Calculated properties

the surface step Al(acac)Cl2(ads) → Al(acac)Cl(ads) + Cl(ads) on CoAl(110) (Al/Co termination) (acac: acetylacetonate) was studied in harmonic transition-state theory on optB88-vdW//rev-vdW-DF2 (remark: the same calculation in rev-vdW-DF2 missed its lab check on barriers; the saddle has no imaginary mode on a rigid slab), where its log10 of the forward rate constant in s⁻¹ at 200 °C equals 9.3, its log10 of the forward rate constant in s⁻¹ at 300 °C equals 9.8, its log10 of the forward rate constant in s⁻¹ at 400 °C equals 10.1 and its log10 of the reactive uptake coefficient per gas-surface collision at T = 300 °C equals 0.0.

Within harmonic transition-state theory on RPBE//rev-vdW-DF2, *CH2CH2OH → *CHCH2OH + *H over Ir(111) is found to have a log10 of the forward rate constant in s⁻¹ at 200 °C of 8.3, a log10 of the forward rate constant in s⁻¹ at 300 °C of 9.2, a log10 of the forward rate constant in s⁻¹ at 400 °C of 9.7 and a log10 of the reverse rate constant in s⁻¹ at 300 °C, per site at unit coverages of 7.7.